Computed values

r2SCAN ΔSCF on r2SCAN+rVV10 geometries gives a surface Ir atom (bonded to H and 9 Ir, and to C of the adsorbate; 0.2 Å above the adsorbate-free surface's top heavy atom) beside reacted CH2 (split into CH (on Ir) and H (on Ir)) on Ir(111) (clean surface) (at a coverage of 0.98/nm²) (remark: other products may be lower) an Ir 4f7/2 core-electron binding energy (CEBE) from E_F on a scale anchored to one measured line of 60.86 eV, an Ir 4f7/2 chemical shift referenced to the substrate's own Ir 4f7/2 line of 0.05 eV, an Ir 4f7/2 BE shift from the substrate line (initial-state part only) of -0.19 eV and an Ir 4f7/2 core-level shift from the substrate line (final-state part only) of 0.24 eV.